DFT results

[r2SCAN] ZrVAl2 [P4/mmm], on the lattice of TiVAl2: resistivity times mean free path, ρλ (in the basal plane) = 11.11 10⁻¹⁶ Ω m², resistivity times mean free path, ρλ (along c) = 10.13 10⁻¹⁶ Ω m²
[HSE06] ScNbB2 [Amm2] (remark: doubtful: it includes the strain energy of another functional's geometry): formation energy = -0.7 eV/atom
[r2SCAN] silver tetrathiophosphate [P-43m], +1.5% biaxial strain in the (111) plane, other dimensions held (remark: without LO-TO splitting): highest zone-center phonon frequency = 468 cm-1
[BLYP] Cr8Al3B [P422]: computed band gap = 0.0 eV
[r2SCAN+D3(BJ)] WMoSe3Te [P3m1]: volume = 22 Å³/atom
[PET-OMAD-S+D3(BJ) (machine-learned potential)] silver gallium telluride [I-42d], +3.6% shear strain between [100] and [001] (remark: without LO-TO splitting): highest zone-center phonon frequency = 213 cm-1
[r2SCAN] PrRuSi [P4/nmm], on the lattice of PrCoSi (remark: 4f moments left out): net magnetic moment = 0.0 μB/atom
[LDA] SrGe2Se3 [P-3m1] (remark: doubtful): mean electronic relative permittivity = 15.74, long-wavelength refractive index (mean over directions) = 3.967
[HSE06] pyrochlore lutetium titanate, +1% uniaxial strain along [001]: computed band gap = 4.3 eV
[r2SCAN] IrPt3Rh4 [R-3m] (remark: without LO-TO splitting): highest zone-center phonon frequency = 230 cm-1
[r2SCAN] BeCd3Se2Te2 [Pmm2], on the lattice of BeHg3Se2Te2: lowest optical phonon at the zone centre (negative if imaginary) = 30.80 cm⁻¹
[HSE06] LiHTe [Ama2]: computed band gap = 3.0 eV
[r2SCAN] AgRuGa [Pmmm]: lowest optical phonon at the zone centre (negative if imaginary) = 51.34 cm⁻¹
[HSE06] V2Al [Cmcm], +3% biaxial strain in the (010) plane (remark: without LO-TO splitting): highest zone-center phonon frequency = 378 cm-1
[r2SCAN] thortveitite (scandium disilicate), -0.5% uniaxial strain along [001]: lowest optical phonon at the zone centre (negative if imaginary) = 139.1 cm⁻¹, mean electronic relative permittivity = 3.336, long-wavelength refractive index (mean over directions) = 1.826; vs lab value: unstrained Sc2Si2O7 (thortveitite, C2/m): refractive index = 1.809 (single crystal, at 589 nm, greatest principal value)
[r2SCAN+rVV10] TlGaSSe [C2/m], +3% uniaxial strain along [100], other dimensions held: energy relative to the unstrained cell = 5.854 meV/atom, uniaxial stress, positive in tension = 2.467 GPa
[PBEsol] RbIr2As2 [I4/mmm]: density of states within about 0.4 eV of the Fermi level = 0.306 states/eV per atom
[PBEsol] SnSiGe2 [P-4m2]: lattice constant a = 4.106 Å, lattice constant c = 5.844 Å, density = 4.922 g/cm³, mean distance to the nearest neighbour = 2.481 Å
[PBEsol] MgCuF4 [P2_1/c]: volume = 11 Å³/atom
[r2SCAN+SOC] Mg3CuAg2 [P4/mmm], on the lattice of Mg3AuAg2: density of states within about 0.2 eV of the Fermi level = 0.287 states/eV per atom
[PBEsol] Cd2GeSe4 [I-42m], +2.4% biaxial strain in the (001) plane, other dimensions held: lowest optical phonon at the zone centre (negative if imaginary) = 50.17 cm⁻¹, mean electronic relative permittivity = 7.103, long-wavelength refractive index (mean over directions) = 2.665
[r2SCAN] AgSbSn [Amm2]: density of states within about 0.2 eV of the Fermi level = 0.372 states/eV per atom, mean Fermi velocity = 9.866 10⁵ m/s, Drude plasma energy (mean over directions) = 7.204 eV, resistivity times mean free path, ρλ (mean over directions) = 11.71 10⁻¹⁶ Ω m²
[MS1] RbKLi2Se2 [P4mm]: volume = 26 Å³/atom
[r2SCAN] Fe4Pt4AlGa [P2/m]: formation energy = -0.4 eV/atom